AuAs [No. 139], with the lattice vectors of AuSb
functional: LAK
N(E) within ~0.2 eV of E_F: 0.370 states/eV per atom
mean magnitude of the group velocity on the Fermi surface: 9.373 10⁵ m/s

TiGeSi [No. 22]
functional: TM
N(E) within ~0.2 eV of E_F: 0.366 states/eV per atom

Ta3Ge2Si4 [No. 21]
functional: LAK
N(E) within ~0.2 eV of E_F: 0.323 states/eV per atom

Au5Sn [C2]
functional: AM05
N(E) within ~0.2 eV of E_F: 0.272 states/eV per atom

RhCu2In [P4/mmm], -1.2% uniaxial strain along [001]
functional: TM
N(E) within ~0.2 eV of E_F: 0.271 states/eV per atom
mean magnitude of the group velocity on the Fermi surface: 6.320 10⁵ m/s
strain energy: 0.946 meV/atom
axial stress under uniaxial loading (tensile positive): -1.495 GPa

CoLa2Ba [No. 160]
functional: DFT-HSE06
N(E) within ~0.2 eV of E_F: 0.795 states/eV per atom
mean magnitude of the group velocity on the Fermi surface: 3.422 10⁵ m/s

Pd2B [C2/m], on the lattice of Ni2B
functional: DFT (LDA)
N(E) within ~0.2 eV of E_F: 0.232 states/eV per atom

WTa4 [No. 166]
functional: OFR2
N(E) within ~0.2 eV of E_F: 1.079 states/eV per atom

MoCr2Nb2Ta [No. 65], +1.2% biaxial strain parallel to (010)
functional: SCAN
N(E) within ~0.2 eV of E_F: 0.781 states/eV per atom

HgHf5 [No. 123]
functional: DFT (LDA)
N(E) within ~0.2 eV of E_F: 1.107 states/eV per atom

Au3Al [No. 221]
functional: rMS-RPBEl
N(E) within ~0.2 eV of E_F: 0.317 states/eV per atom
mean magnitude of the group velocity on the Fermi surface: 11.06 10⁵ m/s

BiAgMg [No. 186]
functional: DFT-HSE06
N(E) within ~0.2 eV of E_F: 0.175 states/eV per atom
modulus of rigidity (Hill average): 9.74 GPa
Hill-averaged Young's modulus: 27.57 GPa
elastic tensor component C11: 72.47 GPa
elastic tensor component C12: 61.23 GPa
elastic tensor component C13: 33.97 GPa

trichromium silicide (Cr3Si) [No. 225], uniaxial strain ε = -1.6% along [001]
functional: DFT (LDA)
remark: doubtful
N(E) within ~0.2 eV of E_F: 0.772 states/eV per atom
mean magnitude of the group velocity on the Fermi surface: 2.322 10⁵ m/s
spin polarization near E_F: -45.20 %
highest spin magnetic moment among all atomic sites: 1.531 Bohr magnetons

SnCdBa [No. 186]
functional: DFT (LDA)
N(E) within ~0.2 eV of E_F: 0.072 states/eV per atom

Zn6NbHf [No. 123]
functional: optB88-vdW
N(E) within ~0.2 eV of E_F: 0.491 states/eV per atom

VTa2 [No. 139], with the lattice vectors of Ta2Nb
functional: DFT-HSE06
N(E) within ~0.2 eV of E_F: 1.190 states/eV per atom
mean magnitude of the group velocity on the Fermi surface: 5.074 10⁵ m/s